A-lanthanum oxide, Al-Al pair (Al$_{La}$–Al$_{La}$), charge +1, spin 1/2, about C1 symmetry, nucleus: La with 7 O at 2.31 to 2.75 Å, 2.75 Å from the atom with the most spin
functional: HSE06
remark: the isotropic part lacks core polarization
¹³⁹La Fermi contact hyperfine coupling: -8.98 MHz
lanthanum-139 axial hyperfine parameter b (with A∥ = a + 2b): 20.3 MHz